According to r²SCAN+rVV10, one Xe atom in non-crystalline SiOCN with 11 atom % H (represented by Si₄₀O₄₀N₁₈C₁₀H₁₄) (at one cell's bottleneck, in a ring of 11 Si, 2 C, 2 N and 7 O atoms, centred 2.32 Å from the nearest atom of the undisturbed glass, closest contact Xe to H 2.56 Å) (remark: the glass is a bond-switching model) has a jump distance of 8.5 Å, a largest shift in position of a glass atom from before to after the hop of 0.1 Å, an Em of that single hop from its higher-energy site (coarser settings) of 1.42 eV and a single-hop migration barrier from the deeper site (coarser settings) of 1.43 eV.